Computed values

Compound, Space group, Method, Theoretical least direct gap [eV], Theoretical band gap with spin-orbit coupling [eV], Density [g/cm³], Energy above competing phases [meV/atom]
Al2GeO5, "C2/c, No. 15", HSEsol, 6.45, 6.43, 4.86, 20